Calculated properties

near-interface V_O–N complex for SiO2 on Si0.75Ge0.25(001) pseudomorphically strained to Si, 0.3 Å into the Si0.75Ge0.25 from interface 1 | DFT-HSE06 (remark: one site in one model; a metastable level; this method missed its lab check) | Et − Ev (0/-1), Si0.75Ge0.25 0.06 eV
N on Si's site near the interface of pseudomorphic Si0.75Ge0.25 on Si(001), 3.1 Å into the Si0.75Ge0.25 from interface 1 | TASK (remark: one site in one model; one charge is only metastable; the same calculation in HSE06 missed its lab check) | Et − Ev (+1/0), Si0.75Ge0.25 -0.17 eV